DFT results

RPBE//rev-vdW-DF2 predicts that P/Mo(110) adlayer system with atomic P (1.12 nm² cell) has an integral formation energy per adsorbate at 0.9 nm⁻², PH₃(g)/H₂(g) references of -2.07 eV, an integral formation energy per adsorbate at 2.7 nm⁻², PH₃(g)/H₂(g) references of -2.13 eV, an integral formation energy per adsorbate at 5.3 nm⁻², PH₃(g)/H₂(g) references of -1.81 eV, an integral formation energy per adsorbate at 8.0 nm⁻², PH₃(g)/H₂(g) references of -1.55 eV, an integral formation energy per adsorbate at 10.7 nm⁻², PH₃(g)/H₂(g) references of -1.26 eV and an integral formation energy per adsorbate at 12.5 nm⁻², PH₃(g)/H₂(g) references of -1.08 eV.
r2SCAN+rVV10//rev-vdW-DF2 predicts that Cl-adatom-covered C49-TiSi₂(021) (Si-terminated, axes a < c < b) (1.36 nm² cell) (remark: not checked against measurements) has a mean energy of formation per adsorbate from Cl₂(g) at 0.7 per nm² of -2.55 eV, a mean energy of formation per adsorbate from Cl₂(g) at 3.7 per nm² of -2.50 eV, a mean energy of formation per adsorbate from Cl₂(g) at 5.2 per nm² of -2.42 eV and a mean energy of formation per adsorbate from Cl₂(g) at 7.4 per nm² of -2.30 eV.
optB88-vdW//rev-vdW-DF2 gives the SiH adlayer on the Mo/Si-terminated (110) surface of tetragonal MoSi₂ (1.25 nm² cell) (remark: not checked against measurements) an integral formation energy per adsorbate at 13.6 nm⁻², SiH₄(g)/H₂(g) references of -0.18 eV and an integral formation energy per adsorbate at 16.8 nm⁻², SiH₄(g)/H₂(g) references of 0.26 eV.
RPBE//rev-vdW-DF2 predicts that an adlayer of Me-amd on Ru(10-15) (1.69 nm² cell, Me-amd: N,N'-dimethylacetamidinate) (remark: not checked against measurements; a forced packing, past saturation) has an adsorbate formation energy, averaged over all adsorbates at 4.7/nm², with respect to CH₄(g), NH₃(g) and H₂(g) of 6.45 eV.
optB88-vdW//rev-vdW-DF2 predicts that an adlayer of iPr-amd on Ni/Si-terminated NiSi(111) (1.54 nm² cell, iPr-amd: N,N'-diisopropylacetamidinate) (remark: not checked against measurements) has an adsorbate formation energy, averaged over all adsorbates at 0.6/nm², with respect to CH₄(g), NH₃(g) and H₂(g) of 4.41 eV, an adsorbate formation energy, averaged over all adsorbates at 1.3/nm², with respect to CH₄(g), NH₃(g) and H₂(g) of 4.52 eV, an adsorbate formation energy, averaged over all adsorbates at 1.9/nm², with respect to CH₄(g), NH₃(g) and H₂(g) of 4.90 eV and an adsorbate formation energy, averaged over all adsorbates at 2.6/nm², with respect to CH₄(g), NH₃(g) and H₂(g) of 5.57 eV.
rev-vdW-DF2 gives N(CH₃)₂ adlayer on Si-terminated CoSi₂(111) (1.12 nm² cell) (remark: not checked against measurements; the surface itself rearranges; a forced packing, past saturation) an adsorbate formation energy, averaged over all adsorbates at 8.1/nm², with respect to CH₄(g), NH₃(g) and H₂(g) of 3.01 eV.
optB88-vdW//rev-vdW-DF2 predicts that CH₃C(ads) on Ir(111) (1.03 nm² cell) has an integral formation energy per adsorbate at 7.8 nm⁻², CH₄(g)/H₂(g) references of 0.98 eV and an integral formation energy per adsorbate at 9.7 nm⁻², CH₄(g)/H₂(g) references of 1.33 eV.
rev-vdW-DF2 gives the CHC/ScSi(010) adlayer (Sc/Si-terminated substrate, cell axes c < a < b) (1.16 nm² cell) (remark: not checked against measurements; the surface itself rearranges; at best metastable in rev-vdW-DF2) an integral formation energy per adsorbate at 9.5 nm⁻², CH₄(g)/H₂(g) references of 3.65 eV.
r2SCAN+rVV10//rev-vdW-DF2 gives layer of I adatoms on the Si-terminated (10-12) surface of NbSi₂ (1.53 nm² cell) (remark: not checked against measurements; the surface itself rearranges) a mean energy of formation per adsorbate from I2(g) at 6.5 per nm² of -1.62 eV and a mean energy of formation per adsorbate from I2(g) at 7.8 per nm² of -1.37 eV.